Calculated properties

PdVF6 (P-1) / r2SCAN+U / elastic constant C11: 51.7 GPa / elastic constant C12: 2.2 GPa / elastic constant C13: 26.1 GPa / elastic constant C22: 54.4 GPa / elastic constant C23: 28.3 GPa / elastic constant C33: 73.3 GPa
tetragonal intermetallic V2ZnAl (P4/mmm) / DFT-r2SCAN (remark: elastically unstable) / elastic constant C11: 253 GPa / elastic constant C12: 9.7 GPa / elastic constant C13: 82.1 GPa / elastic constant C33: 210 GPa / elastic constant C44: 122 GPa / elastic constant C66: -20.1 GPa
trigonal intermetallic Ta3V8W (P3m1) / DFT-r2SCAN / N(EF): 0.53 per eV per atom
tetragonal Sc2O2Se (I4/mmm) / DFT-r2SCAN / B/G: 3.46 / P-wave velocity VP: 5.71 km/s / sound velocity vT (shear mode): 2.61 km/s / Debye velocity: 2.94 km/s / Debye temp.: 357 K / minimum lattice thermal conductivity: 1.0 W m-1 K-1
AgGe4Te5 (I4/mmm) / r2SCAN+rVV10 / unscreened free-electron (Drude) plasma energy: 3.88 eV / minimum unscreened plasma energy over polarizations: 3.79 eV / lowest-energy plasmon: 16.43 eV / plasmonic quality factor −ε1/ε2 at 633 nm: 0.62 / solar-weighted absorptance of an optically thick sample: 28 % / fraction of daylight transmitted by a 10-nm-thick film: 11 %
tetragonal intermetallic Li4MgPt2Zn (P-4m2) / DFT-r2SCAN / plasma frequency ωp: 5.18 eV / rms band velocity at the Fermi level: 7.45 ×10⁵ m/s / figure of merit ρ0λ: 14.9 ×10⁻¹⁶ Ω m² / ħω_p,min: 4.90 eV / Drude plasma energy (maximum over directions): 5.31 eV / figure of merit ρλ along the optimal transport axis: 14.2 ×10⁻¹⁶ Ω m²
huntite-type samarium ferroborate / DFT-HSE06 (remark: 4f levels left out) / calculated smallest direct band-gap energy Eg,dir: 3.75 eV
cubic sodium silver barium fluoride (Na4Ag3BaF12) (Im-3) / DFT-r2SCAN / average QTAIM charge of Na: 0.89 e / average QTAIM charge of Ag: 1.21 e / average QTAIM charge of Ba: 1.74 e / average QTAIM charge of F: -0.75 e
Pb2Ni3Se2 shandite / DFT-r2SCAN / number of 4p electrons per selenium atom in filled states: 4.5 / centre of gravity of the occupied Se 4p states with respect to the Fermi energy: -4.15 eV
8H-barium manganite (P63/mmc) / r2SCAN+U / bulk modulus B: 113 GPa
cubic intermetallic WFe4Ir (F-43m) / DFT-r2SCAN / volume-specific absorption cross-section σ_abs/V of a small sphere in H₂O (400–700 nm): 10 μm²/μm³ / volume-specific absorption cross-section σ_abs/V of a small sphere in H₂O (700–1350 nm): 3.5 μm²/μm³
orthorhombic strontium tin nitride (Sr2SnN) (Cmcm) / r2SCAN+rVV10 / formation energy: -0.74 eV/atom
BaRuSn4 (I4/mcm) / DFT-r2SCAN / perceptual lightness L*: 67 / CIELAB a* (+ red, − green): 3 / b*: -9 / C*: 9
orthorhombic TiK2TeS2 (Cmcm) / r2SCAN+rVV10 / calculated band-gap energy: 0.88 eV
Ba8Au2In (C2/m) / DFT-r2SCAN / mass density: 5.38 g/cc
rhombohedral Ni2CrTi3P6O24 (R3) / r2SCAN+U / bulk modulus B: 146 GPa
tetragonal intermetallic Ta4Nb5Au (P4/mmm) / DFT-r2SCAN / energy width ΔE of the hyperbolic window: 0.00 eV / interband ε2 averaged over 800–2500 nm: 51
triclinic C10H14LiN5O3 (P-1) / r2SCAN+rVV10 / ⟨V_Bader⟩(Li): 3.2 Å³ / ⟨V_Bader⟩(C): 8.8 Å³ / ⟨V_Bader⟩(O): 13.0 Å³ / ⟨V_Bader⟩(N): 17.4 Å³ / ⟨V_Bader⟩(H): 6.9 Å³
monoclinic NiH2F6 (C2/c) / DFT-HSE06 / calculated band-gap energy: 5.00 eV
orthorhombic TiBr2F (Immm) / DFT-HSE06 / highest Ti on-site moment magnitude within atom-centered spheres: 0.68 μ_B
orthorhombic strontium copper germanide (SrCuGe2) (Cmcm) / DFT-r2SCAN / imaginary part of the interband dielectric function at 0.5 eV: 44 / imaginary part of the interband dielectric function at 0.75 eV: 26 / imaginary part of the interband dielectric function at 1 eV: 19 / imaginary part of the interband dielectric function at 1.25 eV: 15 / imaginary part of the interband dielectric function at 1.5 eV: 12 / imaginary part of the interband dielectric function at 2 eV: 10
tetragonal intermetallic Cr2MnRu (P4mm) / DFT-r2SCAN / manganese site moment: 3.63 μ_B / ruthenium site moment: -0.11 μ_B
M'-dysprosium tantalate / DFT-r2SCAN / electron effective mass for density of states calculations: 3.0 m_e / Nc at 300 K: 1.3e+20 cm^-3 / energy separation to the next conduction band: 0.12 eV / hole effective mass mp*: 2.2 m_e / valence band DOS mass: 2.3 m_e / valence band effective density of states Nv at 300 K: 8.8e+19 cm^-3
orthorhombic intermetallic Ca2MgZn5 (Cmcm) / DFT-r2SCAN / formation energy: -0.19 eV/atom